Computed values

formula  symmetry  theory  tin 5s occupation number per atom  occupied Sn 5s band center relative to the valence band maximum [eV]  tin 5p occupation number per atom  sulfur 3p occupation number per atom  occupied S 3p band center relative to the valence band maximum [eV]
Ca2SnS4  Cmmm  r2SCAN+rVV10  1.2  -7.27  2.0  5.0  -1.53